First-principles data

Within DFT (r2SCAN), SrScSi4N7 in P63mc is found to have a volumetric mass density of 3.94 g/cm³, an E_hull (compound itself excluded from the hull) of -24 meV per atom and an atomisation energy per atom of 5.97 eV atom⁻¹.

Within DFT (r2SCAN), Hf2CdN in P63/mmc is found to have a volumetric mass density of 11.97 g/cm³, an E_hull (compound itself excluded from the hull) of 9 meV per atom, an atomisation energy per atom of 5.66 eV atom⁻¹ and a total density of states (TDOS) at EF of 0.33 per eV per atom.

Sr2ThO4 in Pbam was studied in DFT (r2SCAN), where its volumetric mass density equals 6.56 g/cm³, its E_hull (compound itself excluded from the hull) equals 28 meV per atom and its atomisation energy per atom equals 6.46 eV atom⁻¹.

Within DFT (r2SCAN), InGeTe3 in R-3 is found to have a volumetric mass density of 5.66 g/cm³, an E_hull (compound itself excluded from the hull) of -23 meV per atom and an atomisation energy per atom of 2.89 eV atom⁻¹.

β-aluminium titanate in Cmcm was studied in r2SCAN+rVV10, where its volumetric mass density equals 3.74 g/cm³, its E_hull (compound itself excluded from the hull) equals 33 meV per atom and its atomisation energy per atom equals 6.67 eV atom⁻¹. Measurements on Al2TiO5 (Cmcm) find a density of 3.7 g/cm³.

Sr2AmZrO6 in P4/mmm was studied in DFT (r2SCAN), where its volumetric mass density equals 6.54 g/cm³, its E_hull (compound itself excluded from the hull) equals 132 meV per atom and its atomisation energy per atom equals 6.07 eV atom⁻¹.

AuScSeS in P3m1 was studied in DFT (r2SCAN), where its volumetric mass density equals 6.60 g/cm³, its E_hull (compound itself excluded from the hull) equals 195 meV per atom and its atomisation energy per atom equals 4.40 eV atom⁻¹.

CrCo6Ga5 in P-3m1 was studied in DFT (r2SCAN), where its volumetric mass density equals 8.98 g/cm³, its E_hull (compound itself excluded from the hull) equals 13 meV per atom, its atomisation energy per atom equals 3.98 eV atom⁻¹ and its total density of states (TDOS) at EF equals 0.33 per eV per atom.